compound	symmetry	theory	remark	lead of the best antiparallel order over parallel spins by the RPA [meV per magnetic atom]
rozenite (FeSO4·4H2O)	-	derived from the RPA on the spins' coupling (on r²SCAN+U's orbitals)	too small to rank the orders	0.1
Fe2(C2O4)(HPO4)2·2H2O	P-1	derived from the RPA on the spins' coupling (on r²SCAN+U's orbitals)	-	8
GeV3O9	Cc	derived from the RPA on the spins' coupling (on r²SCAN+U's orbitals)	too small to rank the orders	0.2
FeTe3O7Cl	P21/c	derived from the RPA on the spins' coupling (on r²SCAN+U's orbitals)	-	19
LiFeGeO4	R3	derived from the RPA on the spins' coupling (on r²SCAN+U's orbitals)	too small to rank the orders	4
Ni3(AsO4)2	Cmce	derived from the RPA on the spins' coupling (on r²SCAN+U's orbitals)	too small to rank the orders	3.4
Ni-diopside (CaNiSi2O6)	-	derived from the RPA on the spins' coupling (on r²SCAN+U's orbitals)	too small to rank the orders	1
LiVOF3	P21	derived from the RPA on the spins' coupling (on r²SCAN+U's orbitals)	too small to rank the orders	0.1
Ni2FeSbO6	R3	derived from the RPA on the spins' coupling (on r²SCAN+U's orbitals)	-	26
O3-NaCrO2	R-3m	derived from the RPA on the spins' coupling (on r²SCAN+U's orbitals)	-	22
ScV2O6	Cm	derived from the RPA on the spins' coupling (on r²SCAN+U's orbitals)	too small to rank the orders	0.1
Ba5Cr5O14	P-3m1	derived from the RPA on the spins' coupling (on r²SCAN+U's orbitals)	-	90
Na2MoF6	P-31m	derived from the RPA on the spins' coupling (on r²SCAN+U's orbitals)	too small to rank the orders	0.0
cobalt(II) chromate	Cmcm	derived from the RPA on the spins' coupling (on r²SCAN+U's orbitals)	-	5
manganese tetrafluoroborate	Pnma	derived from the RPA on the spins' coupling (on r²SCAN+U's orbitals)	too small to rank the orders	0.1
orthorhombic samarium orthochromite	-	derived from the RPA on the spins' coupling (on r²SCAN+U's orbitals)	-	41